Calculations on Sc$_{2}$Se$_{2}$S (space group R-3m, rhombohedral) (temperature: 300) with r2SCAN+rVV10 yield a lattice thermal conductivity in r2SCAN with dispersion forces at 300 K in the best direction of 7.6 W/(m K), a mean lattice thermal conductivity with one isotope of each element at 300 K by the Boltzmann equation in r2SCAN of 5.56 W/(m K), a share of the heat-carrying phonons' scattering that is by four-phonon collisions at 300 K by the Boltzmann equation in r2SCAN of 6.0 %, a free path beyond which half of the heat is carried at 300 K by the Boltzmann equation in r2SCAN of 34.1 nm, a lattice thermal conductivity along a at 300 K by the Boltzmann equation in r2SCAN of 7.60 W/(m K) and a lattice thermal conductivity along b at 300 K by the Boltzmann equation in r2SCAN of 7.60 W/(m K).
Calculations on Ag$_{2}$NbMo$_{2}$Te$_{6}$ (space group C2/m, monoclinic) (gap: HSE06, wavelength: 365, period: 100, width: 30, height: 150) with Meep, on r2SCAN+rVV10 yield a wire-grid extinction ratio at 365 nm of 38.5 dB and a wire-grid transmittance at 365 nm of 62 %.